With r²SCAN on r²SCAN+rVV10 geometries, we obtain for a free-standing (111) film of 5 cation layers cut from monoclinic (P21/c) Hf0.5Zr0.5O2 (Hf and Zr in alternate planes, with 6 H2O taken up on each face per 49 Å² cell) (remark: the same calculation in r2SCAN+rVV10 missed its lab check) a surface energy (mean of both faces, relative to the crystal and free H2O at 0 K) of -0.63 J/m² and an energy change from the bare film (per H2O taken up, negative if favorable) of -1.041 eV.

Calculations on gaseous CF3CF=CH2 (name: 2,3,3,3-tetrafluoropropene) with ωB97M-V//ωB97X-D3(BJ) (remark: the ion is at best metastable) yield a C 2p share of the extra electron's orbital in the relaxed anion of 79 %, a F 2p share of the extra electron's orbital in the relaxed anion of 7 %, a C 2s share of the extra electron's orbital in the relaxed anion of 5 %, a share of the extra electron's orbital in the relaxed anion that lies outside the free atoms' occupied shells of 8 % and a root-mean-square radius of the extra electron's orbital in the relaxed anion of 1.9 Å.

With optB88-vdW//rev-vdW-DF2, we obtain for the splitting of SiClCH2CHCH2* into CH2CHCH2* and SiCl* on the CoSi2(111) surface with silicon as the outermost layer (remark: not checked against measurements) a reaction energy (each species adsorbed separately) of 0.23 eV.

Calculations on SiI4 adsorbed on the fluorinated m-HfO2(-111) surface with a surface F density of 18.3 nm⁻² (coverage 0.76 per nm², intact) with r²SCAN+rVV10 (remark: the surface is metastable, as it has a lower form) yield a shortest nonbonded distance from adsorbate I to surface Hf of 4.01 Å and a largest change in I-Si bond length on adsorption of 0.025 Å.

With optB88-vdW//rev-vdW-DF2, we obtain for F adlayer on the Ru(0001) surface (1.02 nm² cell) (remark: at best metastable in rev-vdW-DF2; a forced packing, past saturation) a mean formation energy per adsorbate (21.6 per nm², against F2(g)) of -1.94 eV.

With LDA, we obtain for w-GaN:Sc with Sc at 41.7% of cation sites ((0001) film at +3% biaxial strain, one quasi-random Ga28Sc20N48 cell, single domain) (remark: not checked against measurements) a piezoelectric constant e33 of 3.63 C/m², a piezoelectric constant e31 of -0.57 C/m², a piezoelectric constant e15 of -0.12 C/m² and a piezoelectric constant e31,f of a clamped film of -3.97 C/m².

Calculations on BBB adsorbed on Al-terminated Al3Ta(110) with r²SCAN+rVV10//rev-vdW-DF2 (remark: the same calculation in rev-vdW-DF2 missed its lab check) yield a formation energy (against BH3(g) and H2(g)) of -0.81 eV.

Calculations on gaseous HfH(NMe2)2 (name: bis(dimethylamido)hydridohafnium) with binary-encounter-Bethe (BEB) theory on Hartree-Fock orbitals with an ωB97M-V threshold (remark: not checked against measurements; Hartree-Fock's electronic state may differ from DFT's) yield a total electron-impact ionization cross section at 50 eV of 19.8 Å², a total electron-impact ionization cross section at 70 eV of 20.8 Å², a total electron-impact ionization cross section at 100 eV of 20.1 Å², a total electron-impact ionization cross section at 200 eV of 15.9 Å², a total electron-impact ionization cross section at 500 eV of 9.27 Å² and a total electron-impact ionization cross section at 1000 eV of 5.61 Å².

With r2SCAN, we obtain for SiO2 (space group P3_121, No. 152) (α-quartz structure, in biaxial tension in (0001), equal strains in the plane, free along its normal) a distance between the Si-O neighbours that the load stretches most (at 6% biaxial strain) of 1.617 Å, a distance between the Si-O neighbours that the load stretches most (at 6.2% biaxial strain) of 1.618 Å, a distance between the Si-O neighbours that the load stretches most (at 6.5% biaxial strain) of 1.619 Å, a distance between the Si-O neighbours that the load stretches most (at 7% biaxial strain) of 1.620 Å, a distance between the Si-O neighbours that the load stretches most (at 8% biaxial strain) of 1.624 Å and a distance between the Si-O neighbours that the load stretches most (at 10% biaxial strain) of 1.631 Å.

Calculations on H interstitial in amorphous In-Ga-Zn-O (In:Ga:Zn = 2:1:2) (charge 0, with H bonded to Zn at 1.69 Å, In at 2.04 Å, and 2.35 Å from the nearest O) with r2SCAN (remark: a learned potential made the glass) yield a Bader charge of H of -0.25 e.

With PBEsol, we obtain for S at the Rh/TaN coincidence phase boundary, (111) plane of Rh against the Ta-terminated (0001) plane of WC-type TaN (one solute atom per 1.00 nm², matched at 16:13 surface cells, rotated by 13.9°, TaN strained by 1.5% and 1.5%) (remark: the same calculation in r2SCAN missed its lab check; an idealized interface, with no sites tried inside the TaN; the conductor would break within itself first) a Rice-Wang change in the work of separation per solute atom (negative if embrittling) (solute on the TaN fracture surface) of -4.11 eV.

With HSE06-D3(BJ)//r²SCAN+rVV10, we obtain for the reaction SiCl2(g) + H* → SiHCl2* (insertion in a surface bond) at a surface Si atom on hydrogen-covered silicon (111) surface (1.15 nm² cell) (remark: not checked against measurements) an activation barrier (from the adsorbed state) of 0.42 eV, a transition-state energy (relative to the separated reactants) of -0.14 eV, a reverse barrier of 1.96 eV and an overall barrier (largest rise from any state to a later one) of 0.42 eV.